The (001) surface of Pd8Zn2As (Immm) (19.7 Å film) was studied in PBEsol, where its average DOS within approximately ±0.2 eV of the Fermi level equals 0.460 states/eV per atom.
SnTa$_2$O$_6$ (C2/m, No. 12) was studied in r2SCAN, where its directional harmonic mean hole mass ⟨1/m$_h$*⟩⁻¹ equals 1.657 m_0.
Within r2SCAN, a neutral copper vacancy defect (v$_{\mathrm{Cu}}$) (site 2 of 2) in InCu$_6$Ag (P-6m2, No. 187) (24-atom cell, from the pure elements) is found to have an E$_f$ of 0.67 eV.
Within PBEsol, tellurium at the selenium position (Te$_{\mathrm{Se}}$) in Sc$_2$Se (P-3m1, No. 164) (1 in 9) is found to have an average DOS within approximately ±0.4 eV of the Fermi level of 1.121 states/eV per atom.